Relaxed structures from a DFT study of EtOH adsorbed on fluorinated bixbyite In2O3(111), with 10.1 F per nm²

They can include metastable forms and reference structures, such as a clean host or a free molecule. Learned potentials proposed many of the starting structures, and made any amorphous part.

A slab (C2F18H6In48O64), relaxed in r2SCAN+rVV10 with the first 40 atoms held:
138
Lattice="14.3236 0 0 -7.1618 12.4046 0 0 0 30" pbc="T T F"
O -0.072 6.263 5
O 1.769 9.211 5
O -1.705 9.331 5
O 3.417 6.011 5.369
O -3.668 6.436 5.37
O 0.243 12.359 5.369
O 10.505 0.03 5.508
O 8.788 2.981 5.468
O 1.933 3.287 5.507
O 5.347 3.3 5.468
O 7.343 6.12 5.468
O 9.039 9.083 5.508
In -0.003 8.268 5.784
In 6.966 1.944 5.857
In 9.152 5.06 5.857
In 5.36 5.396 5.857
In -1.804 5.543 5.966
In 3.259 8.071 5.965
In -1.462 11.191 5.966
In 10.611 2.016 6.104
In 3.6 2.203 6.105
In 1.517 5.307 6.093
In 7.268 8.181 6.105
In -3.327 8.433 6.094
In 1.802 11.065 6.093
In 0.326 2.225 6.333
In -5.4 11.005 6.333
In 5.066 11.575 6.333
O 1.904 0.682 6.372
O 12.775 1.308 6.37
O 6.798 10.41 6.373
O 5.116 0.781 6.595
O 11.085 4.04 6.595
O 5.277 7.579 6.595
O -0.346 4.232 6.854
O 3.665 9.989 6.854
O -3.326 10.585 6.854
O 1.596 7.308 7.069
O -1.633 7.364 7.07
O 0.03 10.133 7.069
O 7.26 2.2 7.915
O 5.41 5.049 7.947
O 8.806 5.151 7.921
O 10.552 1.808 8.21
O 3.436 2.362 8.197
O 7.462 8.192 8.233
O 1.91 4.915 8.363
O -3.926 8.288 8.37
O 1.98 11.607 8.352
O 0.305 2 8.51
O -5.611 11.148 8.49
O 5.313 11.676 8.471
In 5.353 1.281 8.742
In 12.578 1.351 8.781
In 10.508 4.041 8.752
In 5.599 7.085 8.798
In 6.865 10.196 8.831
In 2.059 0.857 8.87
In 7.144 4.07 8.968
In 0.02 4.184 8.995
In -3.588 10.3 8.975
In 3.561 10.324 8.975
In 8.734 1.157 9.095
In 8.925 6.949 9.144
In 1.762 6.983 9.116
In -2.063 7.391 9.126
In 0.252 10.482 9.138
In 3.774 4.259 9.169
O -1.953 3.406 9.54
O 5.181 9.048 9.541
O -3.237 12.327 9.512
O -0.278 6.34 9.609
O -1.589 9.476 9.574
O 6.854 0.096 9.659
O 10.79 5.929 9.795
O 3.785 6.477 9.764
O 1.816 9.052 9.75
O 5.504 3.049 9.904
O 7.116 5.939 9.913
O 8.932 3.253 9.953
O 12.733 0.938 10.896
O 1.771 0.805 10.974
O 7.177 10.465 10.974
O 3.715 10.807 11.043
O 3.13 3.676 11.063
O 0.1 4.058 11.149
O -3.833 10.161 11.138
O 9.073 0.838 11.158
O 8.783 7.519 11.237
F 1.731 6.371 11.311
O -2.011 7.474 11.549
O 0.136 10.581 11.567
In -1.634 2.97 11.672
F 5.868 7.488 11.68
In -1.725 9.503 11.74
In -3.662 12.256 11.722
In 0.08 0.035 11.842
F 5.264 5.134 11.769
In -0.343 6.169 11.807
In 5.352 9.56 11.784
In 7.141 0.239 11.855
F 7.078 3.572 11.947
In 3.78 6.558 11.922
In 1.986 9.627 11.922
In 4.885 3.008 12.022
In 7.377 5.908 12.008
In 10.536 6.461 11.965
In 10.893 0.211 12.072
O 5.209 0.968 12.051
In 9.104 2.938 12.08
In 8.781 9.396 12.16
F -2.154 4.977 12.415
In 1.671 3.63 12.495
O 9.227 4.998 12.502
F 0.36 8.149 12.516
O 3.607 8.505 12.523
O 11.009 2.237 12.635
F 0.014 2.017 12.921
F -5.439 11.442 13.015
F 5.539 11.627 12.977
F -2.271 10.961 13.08
F 6.996 9.203 13.242
F 2.385 11.336 13.229
F 7.915 1.56 13.328
F 2.942 2.207 13.285
F 3.052 5.193 13.318
F -4.105 8.23 13.289
F 0.418 5.101 13.471
F 6.641 5.848 13.889
O 5.447 3.575 14.035
H 5.882 4.471 14.062
H 4.672 1.128 14.83
C 4.904 3.207 15.325
H 3.838 3.438 15.333
H 6.234 1.536 15.561
C 5.164 1.745 15.582
H 5.406 3.838 16.061
H 4.768 1.466 16.56

A slab (C2F18H6In48O64), relaxed in r2SCAN+rVV10 with the first 40 atoms held:
138
Lattice="14.3236 0 0 -7.1618 12.4046 0 0 0 30" pbc="T T F"
O -0.072 6.263 5
O 1.769 9.211 5
O -1.705 9.331 5
O 3.417 6.011 5.369
O -3.668 6.436 5.37
O 0.243 12.359 5.369
O 10.505 0.03 5.508
O 8.788 2.981 5.468
O 1.933 3.287 5.507
O 5.347 3.3 5.468
O 7.343 6.12 5.468
O 9.039 9.083 5.508
In -0.003 8.268 5.784
In 6.966 1.944 5.857
In 9.152 5.06 5.857
In 5.36 5.396 5.857
In -1.804 5.543 5.966
In 3.259 8.071 5.965
In -1.462 11.191 5.966
In 10.611 2.016 6.104
In 3.6 2.203 6.105
In 1.517 5.307 6.093
In 7.268 8.181 6.105
In -3.327 8.433 6.094
In 1.802 11.065 6.093
In 0.326 2.225 6.333
In -5.4 11.005 6.333
In 5.066 11.575 6.333
O 1.904 0.682 6.372
O 12.775 1.308 6.37
O 6.798 10.41 6.373
O 5.116 0.781 6.595
O 11.085 4.04 6.595
O 5.277 7.579 6.595
O -0.346 4.232 6.854
O 3.665 9.989 6.854
O -3.326 10.585 6.854
O 1.596 7.308 7.069
O -1.633 7.364 7.07
O 0.03 10.133 7.069
O 7.259 2.201 7.914
O 5.411 5.049 7.946
O 8.804 5.152 7.921
O 10.554 1.807 8.21
O 3.436 2.362 8.197
O 7.461 8.19 8.234
O 1.909 4.915 8.361
O -3.927 8.289 8.373
O 1.981 11.607 8.352
O 0.306 1.999 8.509
O -5.61 11.147 8.49
O 5.314 11.674 8.471
In 5.354 1.28 8.739
In 12.579 1.349 8.782
In 10.51 4.042 8.751
In 5.599 7.083 8.798
In 6.866 10.195 8.833
In 2.059 0.855 8.871
In 7.146 4.072 8.965
In 0.021 4.182 8.996
In -3.587 10.302 8.978
In 3.561 10.322 8.975
In 8.735 1.158 9.093
In 8.923 6.948 9.148
In 1.759 6.983 9.114
In -2.065 7.391 9.126
In 0.252 10.482 9.138
In 3.771 4.26 9.166
O -1.952 3.404 9.542
O 5.182 9.045 9.545
O -3.234 12.329 9.518
O -0.282 6.335 9.606
O -1.588 9.477 9.574
O 6.855 0.099 9.659
O 1.817 9.053 9.748
O 10.788 5.928 9.793
O 3.785 6.474 9.765
O 5.504 3.05 9.899
O 8.932 3.252 9.947
O 7.111 5.936 9.921
O 12.735 0.935 10.896
O 1.77 0.798 10.971
O 7.177 10.462 10.975
O 3.715 10.806 11.042
O 3.129 3.688 11.066
O -3.831 10.163 11.142
O 9.074 0.841 11.16
O 0.109 4.055 11.151
O 8.781 7.516 11.241
F 1.722 6.396 11.303
O -2.013 7.472 11.544
O 0.138 10.581 11.562
In -1.627 2.967 11.674
F 5.869 7.482 11.702
In -1.722 9.5 11.741
In -3.663 12.261 11.734
In 0.081 0.032 11.845
F 5.262 5.134 11.803
In -0.345 6.166 11.807
In 5.354 9.557 11.787
In 7.145 0.238 11.854
In 3.774 6.558 11.919
In 1.986 9.625 11.921
In 4.885 3.004 12.002
F 7.082 3.56 11.95
In 7.376 5.9 12.019
In 10.536 6.46 11.964
In 10.896 0.209 12.071
O 5.215 0.967 12.07
In 9.113 2.937 12.072
In 8.784 9.395 12.161
F -2.157 4.974 12.406
In 1.675 3.629 12.51
O 9.232 4.993 12.496
F 0.347 8.156 12.52
O 3.607 8.506 12.522
O 11.014 2.235 12.636
F 0.012 2.012 12.924
F -5.439 11.441 13.018
F 5.539 11.624 12.978
F -2.266 10.956 13.082
F 6.999 9.206 13.246
F 2.381 11.338 13.226
F 7.913 1.563 13.333
F 2.93 2.172 13.269
F 3.003 5.223 13.31
F -4.102 8.228 13.289
F 0.394 5.092 13.474
F 6.688 5.788 13.913
O 5.287 3.606 14.033
H 5.848 4.428 14.096
H 4.878 1.848 14.96
H 6.522 2.451 15.23
C 5.469 2.738 15.175
H 3.942 3.7 16.341
C 4.996 3.435 16.425
H 5.571 4.346 16.601
H 5.126 2.78 17.288

A slab (C2F18H6In48O64), relaxed in r2SCAN+rVV10 with the first 40 atoms held:
138
Lattice="14.3236 0 0 -7.1618 12.4046 0 0 0 30" pbc="T T F"
O -0.072 6.263 5
O 1.769 9.211 5
O -1.705 9.331 5
O 3.417 6.011 5.369
O -3.668 6.436 5.37
O 0.243 12.359 5.369
O 10.505 0.03 5.508
O 8.788 2.981 5.468
O 1.933 3.287 5.507
O 5.347 3.3 5.468
O 7.343 6.12 5.468
O 9.039 9.083 5.508
In -0.003 8.268 5.784
In 6.966 1.944 5.857
In 9.152 5.06 5.857
In 5.36 5.396 5.857
In -1.804 5.543 5.966
In 3.259 8.071 5.965
In -1.462 11.191 5.966
In 10.611 2.016 6.104
In 3.6 2.203 6.105
In 1.517 5.307 6.093
In 7.268 8.181 6.105
In -3.327 8.433 6.094
In 1.802 11.065 6.093
In 0.326 2.225 6.333
In -5.4 11.005 6.333
In 5.066 11.575 6.333
O 1.904 0.682 6.372
O 12.775 1.308 6.37
O 6.798 10.41 6.373
O 5.116 0.781 6.595
O 11.085 4.04 6.595
O 5.277 7.579 6.595
O -0.346 4.232 6.854
O 3.665 9.989 6.854
O -3.326 10.585 6.854
O 1.596 7.308 7.069
O -1.633 7.364 7.07
O 0.03 10.133 7.069
O 7.26 2.2 7.914
O 5.411 5.049 7.946
O 8.806 5.15 7.921
O 10.552 1.808 8.21
O 3.436 2.362 8.197
O 7.463 8.192 8.232
O 1.91 4.915 8.362
O -3.926 8.288 8.37
O 1.98 11.607 8.352
O 0.305 2 8.51
O -5.611 11.148 8.49
O 5.313 11.676 8.471
In 5.354 1.28 8.742
In 12.578 1.351 8.781
In 10.508 4.041 8.752
In 5.6 7.085 8.797
In 6.865 10.196 8.83
In 2.059 0.857 8.871
In 7.144 4.07 8.967
In 0.02 4.184 8.994
In -3.588 10.301 8.976
In 3.561 10.324 8.975
In 8.734 1.157 9.095
In 8.925 6.949 9.143
In 1.762 6.983 9.115
In -2.063 7.391 9.125
In 0.252 10.482 9.138
In 3.774 4.259 9.167
O -1.953 3.406 9.54
O 5.181 9.048 9.541
O -3.236 12.328 9.515
O -0.278 6.339 9.609
O -1.589 9.477 9.573
O 6.854 0.097 9.66
O 10.79 5.928 9.794
O 3.785 6.477 9.762
O 1.817 9.052 9.75
O 5.505 3.048 9.903
O 7.116 5.939 9.912
O 8.93 3.253 9.954
O 12.733 0.938 10.896
O 1.771 0.804 10.974
O 7.177 10.464 10.973
O 3.715 10.806 11.043
O 3.129 3.68 11.062
O 0.1 4.058 11.149
O -3.833 10.162 11.138
O 9.073 0.837 11.158
O 8.784 7.518 11.236
F 1.732 6.371 11.31
O -2.011 7.473 11.549
O 0.137 10.58 11.566
In -1.635 2.97 11.671
F 5.869 7.488 11.68
In -1.724 9.502 11.739
In -3.661 12.258 11.728
In 0.08 0.034 11.842
F 5.265 5.135 11.768
In -0.343 6.168 11.807
In 5.353 9.56 11.784
In 7.142 0.239 11.857
In 3.781 6.558 11.919
In 1.987 9.626 11.921
In 4.883 3.007 12.018
F 7.076 3.571 11.955
In 7.378 5.908 12.008
In 10.537 6.46 11.965
In 10.893 0.21 12.072
O 5.21 0.969 12.059
In 9.103 2.936 12.081
In 8.782 9.395 12.159
F -2.153 4.977 12.416
In 1.67 3.626 12.494
O 9.228 4.997 12.5
F 0.36 8.149 12.516
O 3.608 8.504 12.523
O 11.009 2.237 12.636
F 0.014 2.017 12.921
F -5.441 11.441 13.015
F 5.54 11.626 12.977
F -2.271 10.957 13.079
F 6.996 9.202 13.242
F 2.386 11.334 13.229
F 7.919 1.558 13.329
F 2.94 2.198 13.276
F 3.054 5.194 13.317
F -4.106 8.228 13.289
F 0.421 5.1 13.47
F 6.648 5.841 13.889
O 5.442 3.553 14.038
H 5.896 4.441 14.062
H 4.468 2.249 15.257
C 4.804 3.283 15.307
H 3.929 3.93 15.403
H 6.656 2.844 16.305
C 5.796 3.504 16.421
H 6.148 4.538 16.428
H 5.324 3.3 17.383

A slab (C2F18H6In48O64), relaxed in r2SCAN+rVV10 with the first 40 atoms held:
138
Lattice="14.3236 0 0 -7.1618 12.4046 0 0 0 30" pbc="T T F"
O -0.072 6.263 5
O 1.769 9.211 5
O -1.705 9.331 5
O 3.417 6.011 5.369
O -3.668 6.436 5.37
O 0.243 12.359 5.369
O 10.505 0.03 5.508
O 8.788 2.981 5.468
O 1.933 3.287 5.507
O 5.347 3.3 5.468
O 7.343 6.12 5.468
O 9.039 9.083 5.508
In -0.003 8.268 5.784
In 6.966 1.944 5.857
In 9.152 5.06 5.857
In 5.36 5.396 5.857
In -1.804 5.543 5.966
In 3.259 8.071 5.965
In -1.462 11.191 5.966
In 10.611 2.016 6.104
In 3.6 2.203 6.105
In 1.517 5.307 6.093
In 7.268 8.181 6.105
In -3.327 8.433 6.094
In 1.802 11.065 6.093
In 0.326 2.225 6.333
In -5.4 11.005 6.333
In 5.066 11.575 6.333
O 1.904 0.682 6.372
O 12.775 1.308 6.37
O 6.798 10.41 6.373
O 5.116 0.781 6.595
O 11.085 4.04 6.595
O 5.277 7.579 6.595
O -0.346 4.232 6.854
O 3.665 9.989 6.854
O -3.326 10.585 6.854
O 1.596 7.308 7.069
O -1.633 7.364 7.07
O 0.03 10.133 7.069
O 7.243 2.199 7.916
O 5.428 5.056 7.938
O 8.789 5.144 7.921
O 10.556 1.807 8.209
O 3.439 2.373 8.215
O 7.46 8.17 8.238
O 1.981 11.609 8.35
O 1.902 4.914 8.357
O -3.929 8.283 8.356
O 0.318 1.996 8.505
O -5.607 11.152 8.491
O 5.312 11.671 8.467
In 5.361 1.284 8.733
In 12.588 1.344 8.774
In 10.512 4.031 8.761
In 5.606 7.083 8.814
In 6.869 10.193 8.828
In 2.059 0.848 8.867
In 7.159 4.076 8.947
In 0.004 4.198 8.998
In -3.586 10.287 8.971
In 3.561 10.318 8.973
In 8.74 1.152 9.095
In 3.769 4.298 9.116
In 8.928 6.935 9.147
In 1.735 6.983 9.132
In -2.063 7.377 9.127
In 0.253 10.489 9.138
O -1.942 3.385 9.543
O 5.191 9.045 9.531
O -1.59 9.495 9.545
O -3.225 12.33 9.5
O -0.285 6.314 9.633
O 6.857 0.117 9.67
O 1.817 9.054 9.729
O 10.777 5.91 9.761
O 3.781 6.48 9.751
O 5.482 3.09 9.89
O 8.91 3.222 9.941
O 7.076 5.888 9.981
O 12.786 0.915 10.878
O 1.835 0.874 11.001
O 7.192 10.459 10.953
O 3.735 10.778 11.046
O 0.172 4.028 11.137
O -3.828 10.175 11.134
O 9.106 0.817 11.159
O 3.292 4.139 11.184
O 8.816 7.533 11.197
F 1.655 6.463 11.359
O -2.034 7.481 11.422
O 0.157 10.572 11.526
F 5.796 7.373 11.631
In -1.563 2.924 11.665
In -1.726 9.492 11.71
In -3.609 12.251 11.699
In 0.125 0.015 11.832
In 5.337 9.479 11.759
In 7.166 0.22 11.863
In 4.946 3.065 11.946
In -0.401 6.171 11.917
In 3.755 6.379 11.926
In 2.004 9.584 11.905
O 5.241 1.031 12.049
F 7.052 3.526 12.05
In 10.537 6.472 11.967
In 10.93 0.177 12.081
In 9.148 2.897 12.058
In 7.407 5.924 12.078
In 8.767 9.377 12.164
F -2.181 4.923 12.25
O 9.267 4.938 12.399
In 1.715 3.68 12.515
O 3.591 8.399 12.452
O 11.061 2.204 12.627
F 5.342 5.106 12.646
F 0.312 8.222 12.579
F 0.104 1.989 12.926
F -2.195 11.007 13.026
F -5.415 11.44 13.001
F 5.566 11.658 12.976
F 3.19 2.417 13.241
F -4.048 8.29 13.242
F 6.931 9.258 13.192
F 2.391 11.295 13.218
F 7.951 1.53 13.332
F 0.296 4.901 13.509
F 2.823 5.306 13.475
F 7.522 6.668 13.893
O -1.369 6.949 14.068
H -0.662 7.581 14.246
H 11.223 4.861 14.462
H 10.491 6.416 14.952
C -3.078 5.664 15.199
C -1.707 6.277 15.315
H -0.944 5.525 15.519
H -1.691 7.032 16.103
H 10.961 5.227 16.158
